formula, space group, functional, minimum optical phonon frequency ω_min at the Γ point (imaginary modes negative) [cm-1]
LaSc2Cu, P4mm, DFT-LDA, 78.12